First-principles data

Sb4As2SeS2 [C2/m, #12]
functional: PBEsol
density: 5.610 g/cc
average nearest-neighbor distance: 2.707 Å
a: 13.28 Å
unit cell dimension b: 3.936 Å
c: 10.10 Å
angle between the a and c axes of the conventional cell: 119.1 deg

Zr2TiSi2 [P4/mbm, #127]
functional: r2SCAN
density: 5.378 g/cc
average nearest-neighbor distance: 2.598 Å
a: 6.866 Å
c: 3.752 Å
average distance from Ti to its 4 nearest neighbors: 2.712 Å
average distance from Zr to its 4 nearest neighbors: 2.754 Å

Pt2PdTe4Se2 [Cm]
functional: r2SCAN+D3(BJ)
density: 9.269 g/cc
average nearest-neighbor distance: 2.622 Å
a: 6.839 Å
unit cell dimension b: 11.86 Å
c: 5.147 Å
angle between the a and c axes of the conventional cell: 90.08 deg

Na2MnBr2Cl2 [Pmm2]
functional: r2SCAN
density: 2.979 g/cc
average nearest-neighbor distance: 2.671 Å
a: 3.913 Å
unit cell dimension b: 11.46 Å
c: 8.245 Å
average distance from Na to its 6 nearest neighbors: 2.863 Å

Co2SiGe [Cm, #8]
functional: r2SCAN
density: 7.436 g/cc
average nearest-neighbor distance: 2.337 Å
a: 11.18 Å
unit cell dimension b: 3.680 Å
c: 4.831 Å
angle between the a and c axes of the conventional cell: 100.8 deg

Ag5PdAl [P1, #1]
functional: r2SCAN
density: 9.650 g/cc
average nearest-neighbor distance: 2.758 Å
a: 4.824 Å
unit cell dimension b: 4.994 Å
c: 5.037 Å
average distance from Ag to its 12 nearest neighbors: 2.868 Å

Sr3AlGaAs4 [C2, #5]
functional: HSE06
density: 4.501 g/cc
average nearest-neighbor distance: 2.681 Å
a: 13.57 Å
unit cell dimension b: 10.50 Å
c: 6.830 Å
angle between the a and c axes of the conventional cell: 90.17 deg

Cs2SnBr2Cl2I2 [Fmmm]
functional: HSE06
density: 3.995 g/cc
average nearest-neighbor distance: 2.916 Å
a: 10.98 Å
unit cell dimension b: 11.37 Å
c: 11.58 Å
mean nearest-neighbour distance of Br: 2.632 Å